DFT results

Compound & Space group & System & Theory & Remark & Result \\
\hline
BaLa2ZnSe5 & I4/mcm & - & HSE06 & - & computed E$_{gap}$ 1.65 eV \\
Rb$_{3}$SrIO$_{6}$ & C2/c & - & r²SCAN & - & formation enthalpy -1.56 eV atom⁻¹ \\
Li$_{2}$AgSb & Cmcm & - & r²SCAN+rVV10 & - & formation enthalpy -0.45 eV atom⁻¹ \\
Nb3Te & Pm-3n & - & r²SCAN & - & volume 18.3 Å^3/atom \\
ZrAl$_{2}$Si & Pmma & (001) surface & r²SCAN & on (001), nearest to Al & ΔE‡_diss from H$_{2}$(g) (r²SCAN) 0.85 eV; energy of the H$_{2}$ dissociation transition state with the r2SCAN functional 0.85 eV \\
BaSrSc6Ti2Os6Sb2 & P4/nmm & - & r²SCAN & - & ρ$_{calc}$ 8.65 g cm⁻³; decomposition energy ΔE$_{d}$ (compound minus competing phases) 4 meV atom⁻¹; cohesive energy 5.79 eV atom⁻¹; DOS at E$_{F}$ 0.47 per eV per atom \\
ZrPd$_{5}$Si & P4/mmm & - & r²SCAN & - & formation enthalpy -0.79 eV atom⁻¹ \\
lithium thioantimonate & Pmn2$_{1}$ & - & r²SCAN+rVV10 & - & net magnetization 0.00 μB per atom \\
K$_{2}$NiTe$_{2}$ & Immm & - & HSE06 & - & computed E$_{g}$^dir 2.24 eV; computed band-gap energy (incl. SOC) 1.15 eV \\
PaOI3 & C2/m & - & r²SCAN+rVV10 & - & formation enthalpy -1.89 eV atom⁻¹ \\
NiPt$_{2}$ & P-3m1 & compare: elements & PBEsol & - & volume V from the PBE functional revised for solids (PBEsol) 13.71 Å^3/atom; PBEsol formation energy -0.031 eV atom⁻¹; maximum local magnetic moment (PBEsol) 0.73 μ_B \\
Sr$_{3}$CuZn$_{2}$Si$_{3}$ & Cmcm & - & r²SCAN & - & net magnetization 0.00 μB per atom \\